Simulation summary

With GGA-PBEsol, we obtain for LiAuO2 (space group C2/m, No. 12) (remark: without LO-TO splitting) a top zone-centre optical mode of 566 cm^-1.

Calculations on LiAlS2O8 (space group C2/m, No. 12) with SevenNet-0+D3(BJ) (machine-learned potential) yield a Voigt–Reuss–Hill shear modulus of 44.75 GPa, a VRH-averaged elastic modulus E of 106.2 GPa, a Hill-averaged Poisson ratio of 0.187, a polycrystalline P-wave velocity of 6.232 km/s, a speed of sound (shear waves, polycrystal) of 3.868 km/s and a θ_D from elastic constants of 580.6 K.

Calculations on TiCo2Ge (space group Fm-3m, No. 225) (on the lattice of TiCo2Si) with MS2 yield a density of states within about 0.2 eV of the Fermi energy of 0.213 states/eV per atom, an average band velocity magnitude at E_F of 4.319 10⁵ m/s, a spin polarization near the Fermi level of 100 % and a maximum local spin moment of 1.086 μ_B.

With HSE, we obtain for ScSi (space group Cmcm, No. 63) (on the lattice of YSi) a calculated band gap E_g of 0.00 eV.

Calculations on Sc6TaVO2 (space group Fm-3m, No. 225) with SevenNet-0 (machine-learned potential) yield a Voigt–Reuss–Hill shear modulus of 69.25 GPa, a VRH-averaged elastic modulus E of 186.0 GPa, a c11 of 293.1 GPa, a c12 of 149.4 GPa, a c44 of 67.54 GPa and a Hill-averaged Poisson ratio of 0.343.

Calculations on rhombohedral BaTiO3 (+1% uniaxial strain along [11-20]) with evGW0@r2SCAN yield a calculated band gap E_g of 4.22 eV. Experimentally, unstrained BaTiO3 (tetragonal, P4mm) has a band gap of 3.2 eV.

With HSE, we obtain for Ba2ZnAs2 (space group Ibam) a formation energy of -1.12 eV/atom.

With PET-OMAD-S (machine-learned potential), we obtain for MgMoAu2 (space group P4/mmm) a formation energy of -0.10 eV/atom.